Simulation summary

According to r²SCAN, the (01-15) surface of Ba2Mg(BO3)2 [R-3m] (ending in O over 2 O, from the bulk band edges) has an electron affinity χ of -0.53 eV.